Computed values

HSE06+D3 gives CsLiMn2P2 [P4/nmm] a magnetic moment of 0.00 μB/atom.

r²SCAN+rVV10 gives YBiCo2Se5 [Cmcm] a magnetic moment of 0.00 μB/atom.

r2SCAN gives Sr3LaWN5 [P21] a magnetic moment of 0.00 μB/atom.

r²SCAN+U+rVV10 gives Ga2TiO4Se [C2] a magnetic moment of 0.00 μB/atom.

r2SCAN predicts that Ba3Y2Ir2O12 [Pn-3m] (remark: the magnetic order is undecided) has a magnetic moment of 0.00 μB/atom.

r²SCAN+U gives TiTcO4 [P2/c] a magnetic moment of 0.00 μB/atom.

r²SCANh predicts that Ca3MgSe4 [Pm-3m] has a magnetic moment of 0.00 μB/atom.

r2SCAN gives Fe2OsAl [Imma] a magnetic moment of 1.47 μB/atom.

r²SCAN+rVV10 gives CsGaO2 [I-42d] a magnetic moment of 0.00 μB/atom.

r2SCAN predicts that HfGe2N4 [P2/m] has a magnetic moment of 0.00 μB/atom.

r²SCAN+rVV10 gives BeGaSiP3 [P222] a magnetic moment of 0.00 μB/atom.

r2SCAN gives MnFeGe2 [Pmn21] a magnetic moment of 1.20 μB/atom.

r2SCAN gives MgZn2O3 [Immm] a magnetic moment of 0.00 μB/atom.

r²SCAN+U gives Cu2NiF8 [C2] a magnetic moment of 0.00 μB/atom.

r²SCAN+rVV10 predicts that Bi [R-3c] has a magnetic moment of 0.00 μB/atom.

r2SCAN predicts that CaNi3Se4 [P21/c] has a magnetic moment of 0.00 μB/atom.

r²SCAN+rVV10 predicts that LaBi3O6 [I-42m] has a magnetic moment of 0.00 μB/atom.

r2SCAN predicts that Sr2Ge3 [P-1] has a magnetic moment of 0.00 μB/atom.

r²SCAN+rVV10 predicts that Y2Zn2Se5 [Cm] has a magnetic moment of 0.00 μB/atom.

r2SCAN gives Os2Si [Pbam] a magnetic moment of 0.00 μB/atom.

optB88-vdW gives CoNb4SiTe4 [Ibam] a magnetic moment of 0.00 μB/atom.

r2SCAN gives Na2GaBO4 [P-1] a magnetic moment of 0.00 μB/atom.

r2SCAN predicts that Ti5B6 [Cmmm] has a magnetic moment of 0.00 μB/atom.

r2SCAN gives TiTaNb2C4 [R-3m] a magnetic moment of 0.00 μB/atom.

r²SCAN+rVV10 gives GeSb [P-3m1] a magnetic moment of 0.00 μB/atom.

r²SCAN+U gives In2MoO5 [C2/c] (remark: the magnetic order is undecided) a magnetic moment of 0.25 μB/atom.

r²SCAN+rVV10 gives LaHfSbO6 [R-3m] a magnetic moment of 0.00 μB/atom.

r²SCAN+U predicts that Li4Mn2(CO3)3(O2)3 [R3c] has a magnetic moment of 0.00 μB/atom.

r2SCAN gives TiNb2Al [P42/mmc] a magnetic moment of 0.00 μB/atom.

r2SCAN predicts that Ta2RhZn [P4/mmm] has a magnetic moment of 0.00 μB/atom.

r2SCAN predicts that c-Na3PSe4 has a magnetic moment of 0.00 μB/atom.

r²SCAN+U gives ZnNiZrO5 [Cc] a magnetic moment of 0.00 μB/atom.